formula & symmetry & case & theory & remark & average DOS within approximately ±0.2 eV of the Fermi level [states/eV per atom] \\
\hline
(010)-oriented Ca$_{3}$Zn surface & No. 62 & 5.0 Å thick layer & r2SCAN meta-GGA & - & 0.977 \\
TaRu3Ge2 & - & (101) film, about 11 Å thick (on the ordered crystal's own axes), with Ni for the outermost Ru & DFT (PBEsol) & - & 0.583 \\
(100)-oriented SrZn$_{3}$ surface & No. 59 & 4.3 Å thick layer & HISS & doubtful & 0.529 \\
(001)-oriented HfPd$_{8}$Al$_{2}$ surface & No. 71 & 12.2 Å thick layer & HSE06 hybrid DFT & - & 0.242 \\